Simulation summary

| crystal | system | method | remark | result |
|---|---|---|---|---|
| amorphous indium zinc oxide with an atomic In:Zn ratio of 1:3 | O atom (bonded to 2 In and 2 Zn; 3.01 Å from the defect) at an O vacancy holding one H (charge +1; as H on metal; the missing O was bonded to 2 In and 2 Zn; nearest metals Zn at 1.8 Å, In at 2.2 Å, In at 2.4 Å, Zn at 2.6 Å and Zn at 3.0 Å) | LAK on r2SCAN geometries | such values missed their lab check; a learned potential made the glass; the sign means little, as η is near 1 | nuclear quadrupole coupling constant C_Q of ¹⁷O -1.41 MHz |
| amorphous multicomponent oxide with In, Ga and Zn cations in a mole ratio of 2:1:1 | O atom (bonded to 1 In and 2 Ga; 2.89 Å from the defect) at an O vacancy (charge 0; the missing O was bonded to 1 In, 1 Ga and 2 Zn; nearest metals In at 1.5 Å, Ga at 1.8 Å, Zn at 1.8 Å, Zn at 2.8 Å and Ga at 3.7 Å) | LAK on r2SCAN geometries | such values missed their lab check; a learned potential made the glass | nuclear quadrupole coupling constant C_Q of ¹⁷O 5.22 MHz |
| amorphous indium zinc oxide with an atomic In:Zn ratio of 1:1 | O atom (bonded to 3 In and 1 Zn at 1.95 to 2.31 Å), defect-free, quenched sample 3 | r2SCAN | such values missed their lab check; a learned potential made the glass | nuclear quadrupole coupling constant C_Q of ¹⁷O 1.95 MHz; EFG asymmetry parameter η 0.57 |
| amorphous Ga-Zn oxide (Ga:Zn = 1:5) | O atom (bonded to 1 Ga and 3 Zn; 3.20 Å from the defect) at an O vacancy holding one H (charge -1; as H on metal; the missing O was bonded to 1 Ga and 2 Zn; nearest metals Zn at 1.8 Å, Zn at 2.1 Å, Zn at 2.7 Å, Zn at 2.7 Å and Ga at 2.9 Å) | LAK on r2SCAN geometries | such values missed their lab check; a learned potential made the glass; metals trap two of the electrons, and in HSE06 such forms are almost never as stable as charge +1 | nuclear quadrupole coupling constant C_Q of ¹⁷O -3.20 MHz |
| Ga$_{2}$O$_{3}$ (amorphous) | O atom (bonded to 3 Ga at 1.83 to 1.91 Å), defect-free, quenched sample 1 | r2SCAN with semicore states | such values missed their lab check; a learned potential made the glass | nuclear quadrupole coupling constant C_Q of ¹⁷O 6.06 MHz |
| amorphous indium gallium oxide with an atomic In:Ga ratio of 1:1 | O atom (bonded to 1 In and 2 Ga; 2.83 Å from the defect) at an O vacancy holding one H (charge +1; as H on metal; the missing O was bonded to 1 In and 3 Ga; nearest metals Ga at 1.8 Å, In at 2.0 Å, Ga at 2.5 Å, Ga at 2.7 Å and Ga at 3.0 Å) | LAK on r2SCAN geometries | such values missed their lab check; a learned potential made the glass | nuclear quadrupole coupling constant C_Q of ¹⁷O 2.68 MHz |
| amorphous multicomponent oxide with In, Ga and Zn cations in a mole ratio of 1:1:2 | O atom (bonded to 1 In and 2 Ga at 1.83 to 2.11 Å), defect-free, quenched sample 4 | LAK on r2SCAN geometries | such values missed their lab check; a learned potential made the glass | nuclear quadrupole coupling constant C_Q of ¹⁷O 5.78 MHz |
| amorphous multicomponent oxide with In, Ga and Zn cations in a mole ratio of 4:2:3 | O atom (bonded to 3 In and 1 Zn at 2.07 to 2.20 Å), defect-free, quenched sample 1 | LAK on r2SCAN geometries | such values missed their lab check; a learned potential made the glass | nuclear quadrupole coupling constant C_Q of ¹⁷O -1.85 MHz |